Simulation summary

Compound  Symmetry  Case  expt.  Functional  Calculated direct band gap [eV]
LiNbO3-type lithium metatantalate  -  uniaxially strained by -0.5% along [11-20]  unstrained LiTaO3 (R3c): smallest direct gap 4.9 eV (298 K)  PBE0@PBE  6.342
Sc5InN6  P-3m1  -  -  WC  1.195